When U3Si (space group Pm-3m) is calculated with r2SCAN-L, the ΔEf is -0.22 eV per atom. Experiment gives U3Si (I4/mcm) a formation enthalpy of -22 kcal/mol (298 K).

When HfPdAs (space group P-62m) is calculated with HSE06 (remark: doubtful: it includes the strain energy of another functional's geometry), the ΔEf is -0.98 eV per atom.

When TaFe2B4 (space group Immm) is calculated with r²SCAN (remark: doubtful: it includes the strain energy of another functional's geometry), the ΔEf is -0.40 eV per atom.

We ran MACE-MPA-0 (machine-learned potential) on Cs4Sr2Cl4IBr3 (space group Amm2) and found that its ΔEf is -2.19 eV per atom.

When AuAlSnSe4 (space group I-4) is calculated with HSE06, the ΔEf is -0.52 eV per atom.

When MgHgGe2P4 (space group I-4) is calculated with PBEsol, the ΔEf is -0.15 eV per atom.

When HgZnSSe (space group P63mc) is calculated with r²SCAN, the ΔEf is -0.53 eV per atom.

We ran PBEsol on Cd3ZnSSe3 (space group P3m1) and found that its ΔEf is -0.56 eV per atom.

We ran RPA@r2SCAN on Hf2Zr3N4 (space group P-3m1) and found that its ΔEf is -1.65 eV per atom.

When KTlGe2H6 (space group Pm) is calculated with PBEsol, the ΔEf is 0.02 eV per atom.

We ran r²SCAN on Co3GaAl2 (space group I4/mmm) (I4/mmm atomic arrangement with 67% mixed pairs) and found that its ΔEf is -0.45 eV per atom.

When CuMn2Se4 (space group C2/m) is calculated with PBEsol, the ΔEf is -0.34 eV per atom.